Calculated properties

crystal  symmetry  case  method  coherence fraction κ_C/(κ_P + κ_C) at 300 K from r2SCAN BTE calculations with one element's mass modified [%]  relative weight of four-phonon processes in the scattering of heat-conducting phonons at 300 K after changing the mass of one atomic species (r2SCAN Boltzmann transport) [%]  mean free path above which phonons carry half of the heat at 300 K (Boltzmann transport equation, r²SCAN, altered mass for one element) [nm]  κ_ph,a (300 K, r2SCAN BTE, modified mass for one atomic species) [W m-1 K-1]  r2SCAN lattice thermal conductivity κ_lat in the b direction at 300 K from the Boltzmann transport equation with one element's mass altered [W m-1 K-1]  c-axis lattice thermal conductivity at 300 K from the Boltzmann transport equation in r2SCAN with the atomic mass of one element altered [W m-1 K-1]
ZnSc2Se4  Fd-3m  temperature: 300, mass of: Zn, mass: 209.0  Boltzmann equation in r2SCAN, with Zn's mass set to 209  4.54  7.4  110.7  4.93  4.93  4.93
ordered Ga0.5Al0.5N  P3m1  temperature: 300, mass of: Ga, mass: 209.0  Boltzmann equation in r2SCAN, with Ga's mass set to 209  0.00  3.0  398.8  152.15  152.15  88.74